Si(110):F (1 F per top Si), etch step (*Si)SiF3 → *SiF + SiF2(g) (SiF2 leaving; once the site has reacted with 2 F2), 1.25 nm² cell by r2SCAN+rVV10 => outward dipole moment of the cell at the TS relative to the unreacted surface 0.09 e Å, transition-state Hirshfeld charge of the reacting fluorine atom -0.19 e
α-quartz SiO2(0001) with 9.7 geminal silanols per nm², etch step (*O)SiF3 + CF4(g) → *OCF3 + SiF4(g) (CF4 breaking the last Si-O back bond; once the site has reacted with 1 HF), 1.44 nm² cell by r2SCAN+rVV10 => outward surface dipole change per cell from before to after the step, with any gas-phase product removed 0.11 e Å
2×1-reconstructed Si(001) with all other surface sites terminated by Cl, reaction CH3* + H* → CH4(g) (recombinative desorption) at the two atoms of one dimer (Si-CH3 and Ge-H), 2.36 nm² cell by r2SCAN+rVV10 (remark: other bonds change too; the surface rearranged as it relaxed) => outward dipole moment of the cell at the transition state relative to the unreacted surface 0.09 e Å, transition-state Hirshfeld charge of the reacting silicon atom 0.12 e, transition-state Hirshfeld charge of the reacting germanium atom -0.05 e, transition-state Hirshfeld charge of the reacting hydrogen atom 0.04 e, transition-state Hirshfeld charge of the reacting carbon atom -0.14 e, Δμz per cell (z outward, surface after the step minus surface before, any gaseous product removed) -0.14 e Å
(2×1) Ge(100) with one hydrogen atom chemisorbed on each atom of the surface dimers, etch step (*Ge)2(*GeH)GeF + HF(g) + NH3(g) → (*Ge)2GeF2 + *GeH2 + NH3(g) (HF breaking the Ge-Ge dimer bond, with NH3 as the proton's relay), 1.28 nm² cell by r2SCAN+rVV10 => outward surface dipole change per cell from before to after the step, with any gas-phase product removed -0.03 e Å